Computed values

## gas-phase dissociative ionization e⁻ + Y(NH2)(NEtMe)2 → Y(NH2)(NEtMe) + NEtMe⁺ (rearranged) + 2 e⁻
r²SCAN-D4//ωB97X-D3(BJ) results
remark: not checked against measurements
0 K thermochemical threshold energy: 8.67 eV

## HfO2, recoiling Hf atom, monoclinic baddeleyite structure, axes a < b < c, β = 99°, bonded to 7 O, 192-atom cell at 0 K, kicked about 3° off [010], 38° from pointing at a bonded neighbour, on a line that passes 1.3 Å from the O atom 1.6 Å ahead, one trajectory after a recoil of 42.8 eV
HSE06 on r²SCAN geometries results
remark: not checked against measurements
total formation energy of the relaxed residual defects: 12.86 eV

## amorphous mixed oxide of indium, gallium and zinc in the atomic proportions 3:1:1, 98 O atoms, quenched, defect-free, sample ID 6
DFT-r2SCAN results
remark: not checked against measurements; a learned potential made the glass
average initial-state chemical shift in O 1s binding energy for the 14 atoms coordinated to 2 In and 1 Ga, with respect to the mean over all oxygen atoms: 0.01 eV
mean initial-state O 1s BE shift from the all-site mean for the 7 sites with 2 In, 1 Ga and 1 Zn nearest neighbours: 0.24 eV
average initial-state chemical shift in O 1s binding energy for the 3 atoms coordinated to 2 In and 1 Zn, with respect to the mean over all oxygen atoms: -0.49 eV
average initial-state chemical shift in O 1s binding energy for the 6 atoms coordinated to 2 In and 2 Zn, with respect to the mean over all oxygen atoms: -0.12 eV
mean initial-state ΔEB(O 1s) for the 9 sites with O–In coordination number 3 (zero at the mean of all O sites): -0.25 eV
average initial-state chemical shift in O 1s binding energy for the 10 atoms coordinated to 3 In and 1 Ga, with respect to the mean over all oxygen atoms: 0.24 eV

## conversion of surface-bound cyclo[CCHCH(O)CHCH] to cyclo[CCCHCH(O)CH] by O adatoms, with OH* as co-product, on Rh(100)
optB88-vdW//rev-vdW-DF2 results
remark: the same calculation in rev-vdW-DF2 missed its lab check
activation energy Ea (reference: reactants adsorbed separately): 1.22 eV

## amorphous In-Zn oxide (In:Zn = 1:3), In atom (bonded to 6 O; 3.38 Å from the defect) at interstitial H (charge -1; as a hydroxyl; nearest metals In at 2.4 Å, In at 2.5 Å, Zn at 2.6 Å, Zn at 2.8 Å and In at 3.0 Å)
DFT-r2SCAN results
remark: not checked against measurements; a learned potential made the glass; it may ionize in a larger cell; metals trap two of the electrons, and in HSE06 such forms are almost never as stable as charge +1; without the cell's charged background, about 0.2 eV higher per unit of positive charge; with the core hole its sign may differ
ΔEB(In 1s, initial state) with respect to the pristine-film In average: 0.07 eV
In 1s binding energy shift in the initial-state approximation, relative to the same atom without the defect: 0.05 eV

## α-cristobalite SiO2(101) with a surface NH2 density of 4.9 nm⁻², etch step (*O)3Si(NH2) + HF(g) → (*O)2SiF(NH2) + *OH (HF breaking the Si-O back bond, with a neighbouring group of the surface as the proton's relay), supercell cross-section 1.63 nm²
transition-state theory on rev-vdW-DF2//r²SCAN+rVV10 results
remark: r2SCAN+rVV10 missed its lab check on barriers; the surface is metastable, as it has a lower form
base-10 logarithm of the reaction rate in s⁻¹ per unoccupied site, starting from the gaseous reactant at 1 Torr and 250 °C: -5.5
base-10 logarithm of the reaction rate in s⁻¹ per unoccupied site, starting from the gaseous reactant at 1 Torr and 600 °C: -2.4
log10 of the rate constant in s⁻¹ for reaction from the adsorbed state at 25 °C: -11.7
log10 of the rate constant in s⁻¹ for reaction from the adsorbed state at 250 °C: -1.3
log10 of the rate constant in s⁻¹ for reaction from the adsorbed state at 600 °C: 4.2

## non-crystalline InGaZnO4 carrying 6.9 OH per nm² of surface, N atom (bonded to 2 C and Si, and to Ga of the surface) of intact adsorbed SiH2(NEt2)2, surface concentration Γ = 0.43 nm⁻²
HSE06 ΔSCF on r²SCAN+rVV10 geometries results
remark: its lab check passed, but had no case like this; one small patch, and a learned potential made the glass; the surface is metastable, as it has a lower form; at best metastable, as a reacted form is lower; a bond of the surface opens
BE(N 1s) relative to E_vac of the surface prior to adsorption (single-line experimental calibration): 403.65 eV

## hydroxylated hexagonal La2O3(0001) (10.0 OH nm⁻²), reaction O-Zr(NMe2)3* + H2O → O-Zr(NMe2)2(OH)* + HNMe2 (co-reactant's ligand exchange; following O-H* + Zr(NMe2)4 → O-Zr(NMe2)3* + HNMe2; the grafted Zr is bonded to one O and two OH of the surface), periodic surface cell, 1.20 nm²
rev-vdW-DF2//r²SCAN+rVV10 results
remark: r2SCAN+rVV10 missed its lab check on barriers; a higher saddle may lie on the way; the saddle covers only a later part of the step
activation barrier from the start of the path: 0.58 eV
ETS relative to separated reactants: -0.73 eV
max(Ej − Ei) over all states i and later states j of the reaction path, including the desorbed state: 0.65 eV